crystal	symmetry	system	theory	remark	smallest direct quasiparticle gap from G0W0 on top of r2SCAN [eV]	smallest vertical gap minus band gap by single-shot GW on r2SCAN orbitals [eV]
Li24Zr6O19(O2)5	Cm	start: r²SCAN	G0W0@r2SCAN	-	5.92	0.26
K4SrCr3O12 (potassium strontium chromium oxide)	P-3	start: r²SCAN	G0W0@r2SCAN	-	6.11	0.00
Na3Zr2ClO6	Cm	start: r²SCAN	G0W0@r2SCAN	-	5.66	0.04
KTaS4 (potassium tantalum sulfide)	P1	-	G0W0@r2SCAN	-	2.96	0.03
Sr3PbTe4	Pm-3m	start: r²SCAN	G0W0@r2SCAN	-	2.17	0.00
Tm2S3	Ia-3	start: r²SCAN	G0W0@r2SCAN	4f levels left out	3.87	0.00
Rb2K3Ag4TbCu4F32	P4	start: r²SCAN	G0W0@r2SCAN	4f levels left out	5.30	0.00
AcS2	Pnma	-	G0W0@r2SCAN	-	2.69	0.64
CsBaSi2NH6F22	P1	-	G0W0@r2SCAN	-	10.77	0.02
Mg3Al3N5 (magnesium aluminum nitride)	P2/m	-	G0W0@r2SCAN	-	3.99	0.00
double perovskite Ba2MgTeO6	-	start: r²SCAN	G0W0@r2SCAN	-	4.74	0.00
K2Ag4CdF16	P422	-	G0W0@r2SCAN	-	5.51	0.02